B1 MgO, mercury atom occupying a magnesium lattice site (HgMg), charge +2, spin 1, about Oh symmetry, nucleus: Hg with 6 O at 2.15 to 2.16 Å, part of the defect and with the most spin by r2SCAN on HSE06 geometries (remark: the isotropic part lacks core polarization) → isotropic ¹⁹⁹Hg hyperfine coupling a -1156 MHz, axial ¹⁹⁹Hg hyperfine coupling b (A∥ = a + 2b) 0.00 MHz